Computed values

According to r²SCAN, Ag₄TeS₇ [P1] has an ε(0) of 12.

At the r²SCAN level, BaSiF6 [Fm-3m] (+4.5% biaxial strain in the (001) plane) shows an ε(0) of 6.

At the r2SCAN+D4 level, Ba₂Se₃ [Cmc2₁] shows an ε(0) of 21.

At the r²SCAN level, BaSr₃I₄Br₄ [Pm] shows an ε(0) of 11.

At the GGA-PBEsol level, NaLiCdTiO₄ [I-4] (ε_biax = -3% in the (001) plane) shows an ε(0) of 8.

At the r2SCAN+D3(BJ) level, KC₂S₂ [I4/mmm] shows an ε(0) of 6.

According to r²SCAN, LiAg3TiSe4 [P-43m] has an ε(0) of 13.

At the GGA-PBEsol level, RbMgP₃O₆ [R3] shows an ε(0) of 6.